- CaPbZn₂O₂S₂ (space group P3m1, no. 156): r2SCAN+rVV10 electron effective mass 0.31 mₑ
- Mn2PtPdNi2 (space group P4/mmm), at 4 GPa: DFT-LDA density of states N(E) averaged over approximately EF ± 0.2 eV 1.383 states/eV per atom, spin polarization ratio near the Fermi energy 14.44 %, highest spin moment of any atom 3.067 μB, element-resolved orbital moment for the most magnetic element 0.015 μB